Task: estimate the HSE06-D3(BJ)//r2SCAN+rVV10 result for the reaction OH* + BuCCH → C6H9* + H2O (BuCCH = 1-hexyne) on amorphous Al₂O₃ with 7.2 OH/nm² (slab cell with a surface area of 1.11 nm²) (remark: r2SCAN+rVV10 missed its lab check on barriers; one patch of a glass that a learned potential made; the slab has a lower form).
Answer: apparent barrier (transition state vs. separated reactants) 0.29 eV